Calculated properties

Zr3Ta2AlC2 (P3m1), (11-20) surface, 6.3 Å film by r2SCAN+SOC → density of states within about 0.2 eV of the Fermi level 0.668 states/eV per atom
CaRuBN (100) surface (P4/nmm), 3.6-Å-thick slab by DFT-r2SCAN → density of states within about 0.2 eV of the Fermi level 1.002 states/eV per atom
Hf2ZrNbS8 (Pm), 2D form, 1-layer slab by r2SCAN+D3(BJ) → density of states within about 0.2 eV of the Fermi level 0.333 states/eV per atom
Nb6Ru7 (10-11) surface (R-3m), 8.7-Å-thick slab by r2SCAN+SOC → density of states within about 0.2 eV of the Fermi level 0.898 states/eV per atom
NbRh2Al, slab model of the (110) surface, approx. thickness 8 Å, Ga instead of the outermost Al by DFT-HSE06 → density of states within about 0.2 eV of the Fermi level 0.675 states/eV per atom
Hf3Mn2Fe (110) surface (P4/mmm), 8.8-Å-thick slab by DFT-PBEsol → density of states within about 0.2 eV of the Fermi level 1.031 states/eV per atom, spin polarisation near the Fermi level -54.07 %, largest spin moment on one atom 2.435 μB
Au4Ag3Sn2 (100) surface (C2/m), 4.4-Å-thick slab by DFT-PBEsol (remark: doubtful) → density of states within about 0.2 eV of the Fermi level 0.517 states/eV per atom
Zr2Ir6B (Fm-3m) by DFT-r2SCAN → density of states within about 0.2 eV of the Fermi level 0.372 states/eV per atom